Simulation summary

DFT (r2SCAN) predicts that Ta2Pd [P4/nmm] has an average interband ε₂ between 800 and 2500 nm of 32. DFT (r2SCAN) gives Sc3InS [Pnma] a net magnetization of 0.00 μ_B/atom. DFT (r2SCAN) gives Ca2Ru2Si2B [C2/m] a bulk resistivity times mean free path along the axis where the product is largest of 41.1 ×10⁻¹⁶ Ω m². DFT (r2SCAN) gives K3Nd(PO4)2 [P21/m] an occupation n_3p per K atom of 6.0, a VBM-referenced center of mass of the occupied K 3p partial DOS of -11.48 eV, an occupation n_5d per Nd atom of 1.2, a VBM-referenced center of mass of the occupied Nd 5d partial DOS of -3.36 eV, an occupation n_3p per P atom of 1.1 and a VBM-referenced center of mass of the occupied P 3p partial DOS of -4.75 eV. r2SCAN+rVV10 gives C16H12BrNO3 [P21] a theoretical smallest direct gap of 3.16 eV. r2SCAN+rVV10 predicts that KTlAu2Te2 [P-3m1] has a density of states at the Fermi level with spin-orbit coupling of 0.018 per eV per atom. DFT (r2SCAN) gives SrZn3Al2 [P6/mmm] an average Bader charge of Sr of 1.28 e, an average Bader charge of Zn of -0.85 e and an average Bader charge of Al of 0.64 e. r2SCAN shifted to the HSE06 gap predicts that RbPaN2 [R-3m] has a n_⊥c (λ = 589 nm) of 2.62 and an index of refraction along c at a wavelength of 589 nm of 2.23. DFT (r2SCAN) gives GdRh3C [Pm-3m] a V/N of 14.5 Å³/atom. DFT (r2SCAN) predicts that MgNbRuIn [F-43m] has a hydrostatic pressure coefficient of the energy gap of 0.9 meV/GPa, a theoretical derivative of the band gap with respect to ln V of -0.13 eV, a theoretical volume deformation potential of the minimum direct band gap of -1.84 eV and a bulk modulus (K) of 153 GPa. r2SCAN+rVV10 gives CsAmCdPo3 [Cmcm] a density of states at the Fermi level with spin-orbit coupling of 0.55 per eV per atom. DFT (r2SCAN) predicts that CaAu7In2Si2 [C2/m] has a real permittivity ε′ at 633 nm of -11 and an ε_2 at 633 nm of 19.